DFT results

(100) MgZn2SSe2 surface (I-4m2, no. 119), 4.0 Å thick by DFT-LDA → E_vac − E_CBM 3.78 eV
BiAsSe (Pnma, no. 62), Te_As defect, site fraction 1/8 by HSE (remark: doubtful: it includes the strain energy of another functional's geometry) → substitution energy 0.19 eV
PbGa2O4 (Fd-3m, no. 227) by r²SCAN → mh* (harmonic average over directions) 1.555 mₑ
Cs2FeNiC6N6 (Fm-3m, no. 225), V_N^0 defect, pure-element reservoirs, 32-atom supercell by r²SCAN+rVV10 → formation energy 5.35 eV
AgF2H (R-3m, no. 166) by GGA-PBEsol → cell volume per atom 13.8 Å³ per atom
Hf2CBi (P63/mmc) by r²SCAN+SOC (remark: doubtful: it includes the strain energy of another functional's geometry) → ΔEf -0.67 eV atom⁻¹
Zr3CoAl3Sn2 (P31m, no. 157), Co_Sn^0 defect, 27-atom supercell by TASK → electronic density of states near the Fermi level (within about 0.4 eV) 0.422 states/eV per atom, spin polarisation in the vicinity of the Fermi level 13.78 %, total magnetic moment per cell 4.906 Bohr magnetons, maximum local spin moment 1.282 Bohr magnetons
Ba8Sb5Te (I-4), neutral N interstitial, 28-atom cell by r²SCAN → electronic density of states near the Fermi level (within about 0.4 eV) 0.645 states/eV per atom
Y4NiPd3As4 (Pm, no. 6) by GGA-PBEsol → ΔEf -1.20 eV atom⁻¹
Ba6ZrS8 (Fm-3m, no. 225), P_S defect (5-fold site), site fraction 1/16 by GGA-PBEsol → total magnetic moment per cell 1 Bohr magnetons, maximum local spin moment 0.459 Bohr magnetons
Y6Rh5Cu (Cmmm) by HSE (remark: doubtful: it includes the strain energy of another functional's geometry) → ΔEf -0.90 eV atom⁻¹
α-MoB2, Y_Mo defect, site fraction 1/8 by r²SCAN+SOC → substitution energy -1.45 eV
cubic YMnCo4 (F-43m, no. 216), neutral Mn on the Y site, 24-atom cell, from the pure elements by optPBE-vdW (remark: doubtful: it includes the strain energy of another functional's geometry) → formation energy 1.40 eV
MgV2O6 (C2/m), Br substituting for O (2-fold site), 1 in 36 by GGA-PBEsol (remark: doubtful: this method may have relaxed the cell to another structure than the given one) → substitution energy 2.52 eV
MgZr3 (Pmmn), (100) surface, 10.3 Å film by HSE12s → electronic density of states near the Fermi level (within about 0.2 eV) 0.910 states/eV per atom
CaCu8As4 (I4/m, no. 87), As_Cu^0 defect (9-fold site), pure-element reservoirs, 26-atom supercell by SevenNet-0 (machine-learned potential) → formation energy 1.04 eV